Computed values

[HSE06+D3] TeSe₂ (space group C2): computed bandgap = 1.6 eV
[WC] AlHfPd2 (space group P4/mmm), on the lattice of MgHfPd2: computed bandgap = 0.0 eV; vs experiment: unstrained AlHfPd2 (L2_1, Fm-3m): band gap = 0 eV (a metal, no gap)